Simulation summary

Within r²SCAN, an O atom (bonded to 3 In; 3.90 Å from the defect) at an O vacancy holding one H (charge -1; as H on metal; the missing O was bonded to 4 In; nearest metals In at 1.8 Å, In at 2.1 Å, In at 2.5 Å, In at 2.5 Å and Ga at 3.4 Å) in amorphous oxide with a metal composition of In:Ga:Zn = 4:1:1 (remark: not checked against measurements; a learned potential made the glass; it may ionize in a larger cell; metals trap two of the electrons, and in HSE06 such forms are almost never as stable as charge +1; without the cell's charged background, about 0.2 eV higher per unit of positive charge; with the core hole its sign may differ) is found to have an initial-state O 1s core-level shift (CLS) from the mean O binding energy in the defect-free film of -0.27 eV and a defect-induced initial-state shift in the O 1s binding energy of the same atom of 0.02 eV.
Within RPBE//rev-vdW-DF2, HCO adsorbed on Ru(0001) precovered with 5.9 O per nm² (1.02 nm² cell) (remark: the same calculation in rev-vdW-DF2 missed its lab check on clean surfaces) is found to have a formation energy E_f with respect to gaseous CH4, H2O and H2 of 1.99 eV.
The point defect K_Ga in β-gallium oxide (charge +2, spin 2, on the Ga site with 4 O at a mean 1.84 Å, about C1 symmetry, nucleus: O with 2 Ga at 1.85 to 1.87 Å and 1 K at 2.29 Å, 3.77 Å from the atom with the most spin) was studied in DD-PBE0 on HSE06 geometries (remark: a lower, rearranged state exists; the ground state is unsure; the sign means little, as η is near 1), where its electric quadrupole interaction constant eQV_zz/h of O-17 equals 10.3 MHz.
Within vdW-DF2, (1,3-cyclohexadiene)(methylcyclopentadienyl)iridium adsorbed on Ir(111), with a quarter layer of O in fcc hollows (2×2) (coverage 0.98 per nm², intact) (remark: partly dissociated, with a bond stretched by over 18%; a bond of the surface opens) is found to have a shortest bond from adsorbate Ir to surface Ir of 2.69 Å.
gaseous CrBr (name: chromium monobromide) was studied in binary-encounter-Bethe (BEB) theory on G0W0 levels//ωB97X-D3(BJ) (remark: not checked against measurements), where its maximum total electron-impact ionization cross section equals 9.39 Å² and its electron kinetic energy at the ionisation cross-section peak (E_peak) equals 67 eV.
Within rev-vdW-DF2, the elementary step Ti(CH3)* → Ti* + CH3* on the Si/Ti-terminated Ti5Si3(0001) slab (remark: this method missed its lab check; the program warned about an electronic state) is found to have an activation energy from the adsorbed reactant of 0.66 eV.
The point defect Pb_B in monoclinic Al7BN8 (Cm, No. 8) (atomically ordered alloy) was studied in DD-RSH-CAM (remark: a charge may not be stable; this method missed its lab check on levels), where its PL FWHM (300 K, hole capture, initial charge 0) equals 0.66 eV.
The point defect Zn_i in gallium phosphide (GaP) (in the most stable geometry along its diffusion pathway) was studied in r²SCAN (remark: a rival form or path lies close; not checked against measurements), where its P_min (q = 0), lowest principal value of the elastic dipole tensor P_ij (P > 0 for expansion) equals 8.2 eV, its intermediate eigenvalue of the elastic dipole tensor in charge state 0 (positive for lattice expansion) equals 8.2 eV and its maximum eigenvalue of the elastic dipole tensor P_ij for q = 0 (positive = expansive) equals 10.9 eV.